First-principles data

A substitutional Mn impurity at the Ga site next to a substitutional B impurity at the Ga site (Mn_Ga–B_Ga) in gallium nitride (charge 0, spin 2, about C1 symmetry, nucleus: Ga with 4 N at 1.95 to 1.96 Å, 3.18 Å from the atom with the most spin) was studied in DD-PBE0 on HSE06 geometries (remark: the sign means little, as η is near 1), where its CQ(⁶⁹Ga) equals 1.57 MHz. Within r2SCAN on HSE06 geometries, a substitutional W impurity at the Ga site (W_Ga) in beta-gallium oxide [C2/m, monoclinic] (charge +1, spin 1, on the Ga site with 6 O at a mean 2.00 Å, about C1 symmetry, nucleus: Ga with 6 O at 1.92 to 2.08 Å, 3.1 Å from the atom with the most spin) is found to have a CQ(⁶⁹Ga) of 10.8 MHz and a ∫(ρ↑ − ρ↓) dV over the atom's Voronoi cell of 0.017 electrons.